Calculated properties

Compound & Symmetry & Case & experimental value & Theory & Remark & Result \\
\hline
HfTiN$_{2}$ & P4/mmm, No. 123 & (001)-plane biaxial strain: -1.5% & - & PET-OMat-S (machine-learned potential) & - & lowest ω$_{opt}$(Γ) (< 0 if imaginary) 193.9 1/cm \\
Ni3Zn & Pm-3m & - & - & SevenNet-l3i5 (machine-learned potential) & - & lowest ω$_{opt}$(Γ) (< 0 if imaginary) 170.7 1/cm \\
InGa$_{3}$Te$_{2}$Se$_{2}$ & P3m1, No. 156 & +2% uniaxial strain parallel to [0001] & - & PBE+D3(BJ) & - & lowest ω$_{opt}$(Γ) (< 0 if imaginary) 17.11 1/cm \\
SnPbSSe & R3m, No. 160 & - & - & LDA & - & lowest ω$_{opt}$(Γ) (< 0 if imaginary) 23.06 1/cm \\
1T-SnSe2 & P-3m1 & -2.25% uniaxial strain along [0001] & - & r2SCAN+rVV10 & - & lowest ω$_{opt}$(Γ) (< 0 if imaginary) 126.0 1/cm \\
Nb4CN3 & Pmmm & - & - & SevenNet-0 (machine-learned potential) & - & lowest ω$_{opt}$(Γ) (< 0 if imaginary) -127.9 1/cm \\
Sr$_{2}$SbF & P4/mmm, No. 123 & - & - & SevenNet-0 (machine-learned potential) & - & lowest ω$_{opt}$(Γ) (< 0 if imaginary) 51.04 1/cm \\
BeZnSe$_{2}$ & P3m1, No. 156 & strained +1.5% in shear between [1$\bar{1}$00] and [0001] & - & PBEsol & - & lowest ω$_{opt}$(Γ) (< 0 if imaginary) 70.88 1/cm \\
In$_{2}$SeS & P6$_{3}$mc, No. 186 & - & - & PBE+D3(BJ) & - & lowest ω$_{opt}$(Γ) (< 0 if imaginary) 19.77 1/cm \\
Au$_{7}$In$_{3}$Sn$_{2}$Bi$_{3}$ & P3m1, No. 156 & - & - & PET-MAD-S 1.6 (machine-learned potential) & - & lowest ω$_{opt}$(Γ) (< 0 if imaginary) 12.98 1/cm \\
NbTi$_{3}$Si$_{4}$ & Pmmm, No. 47 & - & - & PET-OMat-S (machine-learned potential) & - & lowest ω$_{opt}$(Γ) (< 0 if imaginary) -26.69 1/cm \\
Al$_{2}$NP & P$\bar{4}$m2, No. 115 & (110)-plane biaxial strain: +2.4% & - & PET-OMAD-S (machine-learned potential) & - & lowest ω$_{opt}$(Γ) (< 0 if imaginary) 197.4 1/cm \\
AgIn$_{4}$ & I4/mmm, No. 139 & - & - & PET-OMat-S (machine-learned potential) & doubtful: it relaxed to a cell whose proportions differ from the given one's by over 8% & lowest ω$_{opt}$(Γ) (< 0 if imaginary) 13.87 1/cm \\
cubic SrTiO3 & Pm-3m & -0.5% biaxial strain in the (001) plane & unstrained SrTiO3 (perovskite, Pm-3m): electronic permittivity 5.2 & PBE & - & lowest ω$_{opt}$(Γ) (< 0 if imaginary) -146.3 1/cm; average high-frequency dielectric constant 6.321 \\
K2TaNbO6 & Amm2 & +1.5% biaxial strain in the (001) plane, other dimensions held & KTa0.5Nb0.5O3 (alloy): refractive index 2.275 (film, at 488 nm) & PBEsol & - & lowest ω$_{opt}$(Γ) (< 0 if imaginary) -216.1 1/cm; average high-frequency dielectric constant 5.878; orientationally averaged refractive index in the long-wavelength limit 2.425 \\
InGaPAs & R3m, No. 160 & (0001)-plane biaxial strain: -0.5% & - & GFN1-xTB (tight binding) & - & lowest ω$_{opt}$(Γ) (< 0 if imaginary) 33.76 1/cm \\
hcp Rh & P63/mmc & - & - & PW91 & - & lowest ω$_{opt}$(Γ) (< 0 if imaginary) 151.3 1/cm \\
Co$_{3}$Pt$_{2}$Ni$_{3}$ & Pm, No. 6 & - & - & SevenNet-0 (machine-learned potential) & - & lowest ω$_{opt}$(Γ) (< 0 if imaginary) 64.88 1/cm \\
Sn$_{3}$Al & P4/mmm, No. 123 & - & - & PBE & doubtful & lowest ω$_{opt}$(Γ) (< 0 if imaginary) 41.00 1/cm \\
MgZn7S8 & Pm & - & - & SevenNet-l3i5 (machine-learned potential) & - & lowest ω$_{opt}$(Γ) (< 0 if imaginary) 53.73 1/cm \\
BaSrTi$_{2}$O$_{6}$ & Cm, No. 8 & (001)-plane biaxial strain: -1% & - & MACE-MPA-0+D3(BJ) (machine-learned potential) & - & lowest ω$_{opt}$(Γ) (< 0 if imaginary) -64.74 1/cm \\
Hf3TiO8 & P-43m & - & - & PBEsol & - & lowest ω$_{opt}$(Γ) (< 0 if imaginary) 104.7 1/cm; average high-frequency dielectric constant 5.540; orientationally averaged refractive index in the long-wavelength limit 2.354; n$_{e}$ − n$_{o}$ 0.000 \\
RuPt & P4/mmm & - & - & RPBE & - & lowest ω$_{opt}$(Γ) (< 0 if imaginary) 148.0 1/cm \\
Ca$_{2}$H$_{2}$ClBr & P4mm, No. 99 & -3% biaxial strain in (001), no Poisson relaxation & - & PBE+D3(BJ) & - & lowest ω$_{opt}$(Γ) (< 0 if imaginary) 116.7 1/cm; average high-frequency dielectric constant 4.098 \\